Computed values

According to r²SCAN, Ti2Ru7 (Fmmm) has an average volume per atom of 14.6 A^3/atom.